With GGA-PBEsol, we obtain for Hf$_{2}$Au$_{3}$Rh [P4mm] an electronic density of states near the Fermi level (within about 0.2 eV) of 0.459 states/eV per atom, a polarization-averaged intraband plasma energy of 3.284 eV, a free-carrier plasma energy in the ab plane of 3.793 eV, a c-axis Drude plasma frequency of 1.891 eV, a ρ$_{0λ}$ averaged over transport directions of 19.53 10⁻¹⁶ Ω m² and a (ρλ)_ab of 14.86 10⁻¹⁶ Ω m².
With r²SCAN, we obtain for SrCaGe2Se4 [P2/m] (-1.2% biaxial strain in the (001) plane) a distance from Ca to its farthest first-shell neighbor of 2.979 Å and a lattice strain Δd/d$_{0}$ of the (001) planes of 1.008 %.
With r²SCAN+D3(BJ), we obtain for SrSiAsP [I2$_{1}$2$_{1}$2$_{1}$] a static ε$_{r}$ of 15.9.
Calculations on Ba$_{2}$AgSb [R3m] with GGA-PBEsol yield a C$_{13}$ of 12.82 GPa, a C$_{33}$ of 28.32 GPa, a C$_{44}$ of 10.52 GPa, a Poisson's ratio from the Hill-averaged bulk and shear moduli of 0.302, a polycrystalline longitudinal elastic wave velocity v$_{l}$ of 2.509 km/s and a transverse acoustic velocity v$_{T}$ in polycrystalline form of 1.335 km/s.
Calculations on MgHgSe$_{2}$ [C2/m] with r²SCAN0 yield a calculated direct gap E$_{g}$,dir of 3.068 eV.
Calculations on Sc$_{2}$Se [P-3m1] with HSE06 (remark: doubtful: it includes the strain energy of another functional's geometry) yield a formation energy of -1.15 eV atom⁻¹.
Calculations on NbVAg$_{8}$ [Cmmm] with r²SCAN yield a lowest ω$_{opt}$(Γ) (< 0 if imaginary) of 58.18 1/cm.
With vdW-DF-cx, we obtain for B2 RuAl [Pm-3m] (uniaxial strain ε = -3% along [111]) a (ρλ)_ab of 5.578 10⁻¹⁶ Ω m², a ρ × λ parallel to the c axis of 5.457 10⁻¹⁶ Ω m², a strain energy of 14.16 meV per atom and an applied uniaxial stress (σ > 0 for tension) of -11.85 GPa.